DFT results

La6Zn5Ge (space group Cmmm, orthorhombic) by r2SCAN -> shortest La–Zn bond length 3.15 angstrom, shortest La–Ge bond length 3.20 angstrom
YMg4 (space group I4/m, tetragonal) by r2SCAN -> shortest Mg–Mg bond length 2.94 angstrom, shortest Y–Mg bond length 3.31 angstrom
TaFeRu2 (space group Fm-3m) by r2SCAN -> shortest Fe–Ru bond length 2.66 angstrom, shortest Ta–Ru bond length 2.66 angstrom
Sr3BiO6 (space group P2_1/c, monoclinic) by r2SCAN -> shortest Bi–O bond length 2.08 angstrom, shortest Sr–O bond length 2.43 angstrom
Al2TeO6 (space group Pnnm, orthorhombic) by r2SCAN -> shortest Al–O bond length 1.86 angstrom, shortest Te–O bond length 1.88 angstrom
YMnAl11 (space group C2/m, monoclinic) by r2SCAN -> shortest Al–Al bond length 2.59 angstrom, shortest Mn–Al bond length 2.59 angstrom, shortest Y–Al bond length 3.23 angstrom
La2Ir4AsP3 (space group P-4m2, tetragonal) by r2SCAN -> shortest Ir–P bond length 2.38 angstrom, shortest Ir–As bond length 2.41 angstrom, shortest La–As bond length 3.20 angstrom
Cr2V4S9 (space group C2/c, monoclinic) by r2SCAN -> shortest V–S bond length 2.36 angstrom, shortest Cr–S bond length 2.37 angstrom
Cu2SnI4 (space group C2/m, monoclinic) by r2SCAN+rVV10 -> shortest Cu–I bond length 2.53 angstrom, shortest Sn–I bond length 3.16 angstrom
Eu5Re2O12 (space group C2/m, monoclinic) by r2SCAN -> shortest Re–O bond length 1.87 angstrom, shortest Eu–O bond length 2.30 angstrom
Ca5In2As6 (space group Pbam, orthorhombic) by r2SCAN+rVV10 -> shortest As–As bond length 2.50 angstrom, shortest In–As bond length 2.62 angstrom, shortest Ca–As bond length 2.94 angstrom
Li2InCrO4 (space group I-4m2, tetragonal) by r2SCAN+U -> shortest Cr–O bond length 1.99 angstrom, shortest Li–O bond length 2.07 angstrom, shortest In–O bond length 2.09 angstrom
CrSiSe2F (space group P4/mmm, tetragonal) by r2SCAN -> shortest Si–F bond length 1.84 angstrom, shortest Si–Se bond length 2.44 angstrom, shortest Cr–Se bond length 3.06 angstrom
Ba2Pd4AuGe3 (space group P-4m2, tetragonal) by r2SCAN -> shortest Pd–Ge bond length 2.54 angstrom, shortest Pd–Au bond length 2.71 angstrom, shortest Ba–Pd bond length 3.39 angstrom
Mn3CrSe6 (space group R3, rhombohedral) by r2SCAN -> shortest Cr–Se bond length 2.53 angstrom, shortest Mn–Se bond length 2.55 angstrom
CsSr2PaS5 (space group Immm) by r2SCAN+rVV10 -> shortest Pa–S bond length 2.58 angstrom, shortest Sr–S bond length 2.92 angstrom, shortest Cs–S bond length 3.77 angstrom